Calculated properties

Within r2SCAN ΔSCF on r2SCAN+rVV10 geometries, a C atom (in C2H5; bonded to 2 H and C, and to Si of the surface) of reacted GaEt3 (split into C4H10Ga (on O) and C2H5 (on Si)) on dried amorphous SiO2, with strained, exposed Si and 1.4 free OH per nm² (coverage 0.69 per nm²) (remark: its lab check passed, but had no case like this; one small patch, and a learned potential made the glass; the surface is metastable, as it has a lower form; other products may be lower) is found to have a C 1s BE (vs. E_vac of the adsorbate-free surface, one-point calibration to experiment) of 290.32 eV.